Calculated properties

| Formula | Symmetry | Theory | Remark | Average electron effective mass [m_e] |
|---|---|---|---|---|
| monoclinic Li$_{6}$YLuP$_{4}$ (lithium yttrium lutetium phosphide) | C2/m | r²SCAN | doubtful | 0.33 |
| Sr2CuAg3Te4 | C222 | WC | - | 0.23 |
| rhombohedral ordered Sr$_{0.25}$Ca$_{0.75}$S | R$\bar{3}$m | r²SCAN | - | 0.42 |
| monoclinic In$_{2}$GaAlSbAs$_{2}$P | Cm | r²SCAN+D3(BJ) | - | 0.06 |
| Ca2ZnTe3 | P6322 | HSE12 | - | 0.06 |
| GaAl3As2Sb2 | P-4m2 | HSE | - | 0.14 |
| monoclinic GeSnS$_{2}$Se$_{2}$ | Pm | r²SCAN+rVV10 | - | 0.45 |
| orthorhombic ordered Cs$_{0.5}$Rb$_{0.5}$S | Imm2 | r²SCAN | - | 0.69 |
| trigonal La$_{6}$Cu$_{2}$SiGeSe$_{14}$ | P3 | vdW-DF3-opt1 | - | 0.77 |
| trigonal ScTlSnBr$_{6}$ (scandium thallium tin bromide) | P312 | GGA-PBEsol | - | 2.56 |
| trigonal Sr$_{3}$TiSn$_{2}$O$_{9}$ (strontium titanium tin oxide) | P$\bar{3}$m1 | r²SCAN | - | 1.20 |
| monoclinic RbNaMgO$_{2}$ (rubidium sodium magnesium oxide) | C2/c | GGA-PBEsol | - | 0.34 |